Simulation summary

Formula; System; Method; Remark; Result
non-crystalline In₂O₃; "O atom (of a hydroxyl; neighbours In at 2.22 Å (which has 6 O), In at 2.25 Å (6 O), In at 2.27 Å (6 O); H at 0.985 Å; 0.98 Å from the defect) at interstitial H (charge +1; as a hydroxyl; nearest metals In at 2.4 Å, In at 2.7 Å, In at 2.8 Å, In at 2.9 Å and In at 3.7 Å)"; LAK ΔSCF on r2SCAN geometries; "a learned potential made the glass; without the cell's charged background, about 0.2 eV higher per unit of positive charge"; core-level O 1s binding-energy shift (relative to its element's mean in the defect-free film) 1.78 eV
La₂O₃(0001) (hexagonal phase, clean surface); "surface O atom (bonded to 4 La; 1.1 Å below the adsorbate-free surface's top heavy atom) beside reacted H2S (split into SH (on La) and H (on O)), at a coverage of 0.83/nm²"; r2SCAN ΔSCF on r2SCAN+rVV10 geometries; "its lab check passed, but had no case like this; the substrate's O line converged slowly; other products may be lower; a little less sure, as it converged slowly"; "core-level O 1s binding-energy shift (relative to the substrate's own line) -0.27 eV; final-state (screening) part of the O 1s shift (relative to the substrate's own line) 0.07 eV"
hydrogen-passivated Ge(100)-2×1 surface with a single H on every dimer atom; "O atom (in HO3; bonded to 2 O) of reacted O3 (turned into HO3 (with H from the slab, on Ge)), at a coverage of 0.78/nm²"; r2SCAN ΔSCF on r2SCAN+rVV10 geometries; "not checked against measurements; other products may be lower; less sure, as electrons probably drifted into a level that the hole pulls down"; "core-level O 1s binding-energy shift (relative to O bonded to 2 O in gaseous O3) -8.66 eV; final-state (screening) part of the O 1s shift (relative to O bonded to 2 O in gaseous O3) -3.45 eV"
monoclinic HfO₂(001) film on an amorphous SiO₂ substrate; "O atom (bonded to 1 H at 0.98 Å and 2 Hf at 2.04 to 2.17 Å; bonded to the added H; 0.7 Å into the monoclinic HfO2 from the interface) at interstitial H (charge +1; 0.2 Å into the monoclinic HfO2 from the interface) in a stack"; HSE06 ΔSCF; "atoms' shifts narrowly missed their lab check; one small model of the interface"; core-level O 1s binding-energy shift (relative to the same atom without the defect) 2.34 eV
amorphous mixed oxide of indium, gallium and zinc in the atomic proportions 4:1:1; "O atom (neighbours Ga at 1.92 Å (which has 5 O), Ga at 1.95 Å (3 O), In at 2.19 Å (6 O), In at 2.28 Å (6 O); 3.08 Å from the defect) at an O vacancy with one H 3.2 Å away (charge -1; as H on metal; the missing O was bonded to 2 In, 1 Ga and 1 Zn; the metals nearest to the vacant site are Ga at 1.5 Å, In at 1.9 Å, In at 2.1 Å, Ga at 3.7 Å and In at 3.8 Å)"; r2SCAN ΔSCF; "not checked against measurements; a learned potential made the glass; it may ionize in a larger cell; metals trap two of the electrons, and in HSE06 such forms are almost never as stable as charge +1; includes a lasting rearrangement of the glass; without the cell's charged background, about 0.2 eV higher per unit of positive charge"; core-level O 1s binding-energy shift (relative to its element's mean in the defect-free film) 0.69 eV
β-phase Ga₂O₃(2̄01) with an amorphous SiO₂ overlayer; "O atom (bonded to 1 Si at 1.59 Å and 1 Ga at 1.81 Å with an angle of 137°; 3.1 Å from the defect's centre; 1.1 Å into the amorphous SiO2 from the interface) at interstitial H (charge -1; 1.1 Å into the β-Ga2O3 from the interface) in a stack"; PBEsol ΔSCF on HSE06 geometries; "atoms' shifts narrowly missed their lab check; one small model of the interface; includes a wider rearrangement of the stack; a lower structure may be missing; includes this model's interface dipole"; "core-level O 1s binding-energy shift (relative to the mean line inside the β-Ga2O3 without the defect) -0.55 eV; initial-state part of the O 1s shift (relative to the mean line inside the β-Ga2O3 without the defect) -1.32 eV; final-state (screening) part of the O 1s shift (relative to the mean line inside the β-Ga2O3 without the defect) 0.77 eV"
amorphous In-Zn mixed oxide with a molar In-to-Zn ratio of 1:5; "O atom (neighbours Zn at 1.94 Å (which has 4 O), Zn at 1.95 Å (4 O), Zn at 2.02 Å (4 O), In at 2.23 Å (6 O); 3.99 Å from the defect) at an O vacancy (charge 0; the missing O was bonded to 2 In and 2 Zn; nearest metals In at 1.2 Å, Zn at 2.0 Å, In at 2.5 Å, Zn at 2.7 Å and Zn at 3.6 Å)"; LAK ΔSCF on r2SCAN geometries; "not checked against measurements; a learned potential made the glass"; core-level O 1s binding-energy shift (relative to its element's mean in the defect-free film) -0.20 eV
a-HfO₂/ML-WSe₂; "O atom (bonded to 3 Hf at 2.00 to 2.20 Å; 1.1 Å from the defect's centre; 3.4 Å into the amorphous HfO2 from the interface) at an O vacancy (charge +2; 4.2 Å into the amorphous HfO2 from the interface) in a stack"; HSE06 ΔSCF on HSE06+D3(BJ) geometries; "atoms' shifts narrowly missed their lab check; one small model of the interface; atoms move off their sites"; core-level O 1s binding-energy shift (relative to the mean line inside the amorphous HfO2 without the defect) 0.27 eV